Calculated properties

Q: What does hybrid DFT (HSE06) give for ordered GeTe0.25Se0.75 (No. 166)?
A: The theoretical VBM–CBM gap is 0.23 eV.

Q: What does r2SCAN+rVV10 give for ThCBr (No. 14)?
A: The theoretical VBM–CBM gap is 0.00 eV.

Task: estimate the DFT (r2SCAN) result for CuMnF4 (No. 9).
Answer: largest atomic magnetic moment 3.99 μB, magnetization 0.64 T, abs((N_↑ − N_↓)/(N_↑ + N_↓)) at EF 100 % and energy change from FM to the most stable non-FM ordering -33 meV per magnetic atom

Task: estimate the hybrid DFT (HSE06) result for Co8O(PO4)4Cl3 (No. 1).
Answer: atomic volume 12.7 Å³/atom

Task: estimate the DFT (r2SCAN) result for NaInF4 (P2/c).
Answer: atomic volume 13.8 Å³/atom

Q: What does optB86b-vdW give for ordered AuI0.5Br0.5 (No. 146)?
A: The net spin moment is 0.00 μB per atom.

Q: What does r2SCAN+rVV10 give for CsAlTi2O6 (No. 2)?
A: The G-modulus is 35.8 GPa and the elastic modulus (E) is 93.8 GPa.

Q: What does hybrid DFT (HSE06) give for chalcopyrite CuAlSe2 (No. 122)?
A: The theoretical VBM–CBM gap is 2.28 eV.
When it is measured, the band gap is 2.6 eV.

Q: What does r2SCAN+rVV10 give for Ca2MnI6 (No. 148)?
A: The atomic volume is 37.9 Å³/atom.

Task: estimate the DFT (r2SCAN) result for GdTiNbN4 (No. 36).
Answer: net spin moment 0.00 μB per atom

Q: What does optB86b-vdW give for PI3·H2O (Cm)?
A: The formation energy per atom is -0.41 eV per atom.

Task: estimate the DFT (PBE) result for Mn2F5 (P-1).
Answer: calculated density 3.52 g/cm3 and cohesive energy (E_coh) 4.35 eV per atom
When Mn2F5 (phase not stated) is measured, the density is 3.86 g/cm³ (powder, directly measured, not X-ray).

Q: What does G0W0@r2SCAN give for PbSnO2 (No. 51) (start: r²SCAN)?
A: The lowest direct r2SCAN+G0W0 bandgap is 1.31 eV and the r2SCAN-based G0W0 direct–fundamental gap difference is 0.00 eV.

Q: What does the filling of voids (a learned potential's choice of filling) give for Pm3Ac2S4 (No. 164) (element: F)?
A: The fluorine uptake in atoms per formula unit is 2.

Q: What does vdW-DF3-opt2 give for NaSnP (No. 186)?
A: The calculated density is 3.77 g/cm3 and the energy above the convex hull of competing phases is -39 meV per atom.

Q: What does DFT (PBE) give for YHfOsIr (No. 99)?
A: The calculated density is 14.37 g/cm3, the energy above the convex hull of competing phases is 82 meV per atom, the cohesive energy (E_coh) is 7.23 eV per atom and the electronic density of states at the Fermi level N(EF) is 0.27 per eV per atom.

Q: What does DFT (r2SCAN) give for Li3Ga2H8(BH4) (No. 1)?
A: The atomic volume is 10.5 Å³/atom.

Q: What does r2SCAN+rVV10 give for La2NiTcO6 (P63/mmc)?
A: The largest atomic magnetic moment is 1.53 μB, the magnetization is 0.00 T and the energy change from FM to the most stable non-FM ordering is -78 meV per magnetic atom.

Q: What does hybrid DFT (HSE06) give for LiBe2(BO3)F2 (No. 4)?
A: The theoretical minimum direct band gap is 7.98 eV.

Q: What does RPBE give for Sr2RuN2 (No. 139) (compare: mixture)?
A: The V0 (RPBE) is 20.22 Å³/atom and the RPBE formation energy is -0.347 eV per atom.

Task: estimate the DFT (r2SCAN) result for PbGeTe2 (No. 160).
Answer: incompressibility 33 GPa

Q: What does r2SCAN+U give for CoF3 (No. 136)?
A: The calculated density is 4.02 g/cm3 and the energy above the convex hull of competing phases is 30 meV per atom.
When CoF3 (hexagonal, R-3c) is measured, the density is 3.88 g/cm³.

Task: estimate the r2SCAN+rVV10 result for KNaZnPb (No. 59).
Answer: net spin moment 0.00 μB per atom

Q: What does r2SCAN+U give for TlCr2O4 (No. 227)?
A: The formation energy per atom is -1.82 eV per atom.

Task: estimate the r2SCAN+rVV10 result for Ba3MnS5 (P63/m).
Answer: formation energy per atom -1.89 eV per atom

Q: What does DFT (PBE) give for cubic CuCr2O4?
A: The G-modulus is 47 GPa and the elastic modulus (E) is 130 GPa.

Q: What does DFT (r2SCAN) give for Tb2Ni2Al (No. 71)?
A: The calculated density is 8.25 g/cm3, the energy above the convex hull of competing phases is -9 meV per atom and the electronic density of states at the Fermi level N(EF) is 0.57 per eV per atom.

Q: What does DFT (r2SCAN) give for LuYZr2N4 (No. 123)?
A: The calculated density is 8.11 g/cm3, the cohesive energy (E_coh) is 6.84 eV per atom and the electronic density of states at the Fermi level N(EF) is 0.21 per eV per atom.

Q: What does DFT (r2SCAN) give for CaAuIn2 (No. 63)?
A: The incompressibility is 64 GPa.

Q: What does DFT (r2SCAN) give for CaCuN (No. 139)?
A: The atomic volume is 16.1 Å³/atom.

Task: estimate the r2SCAN+U result for Cs2ScCrF6 (No. 225).
Answer: formation energy per atom -3.21 eV per atom

Task: estimate the DFT (PBE) result for LaCuZn2 (No. 63).
Answer: incompressibility 67 GPa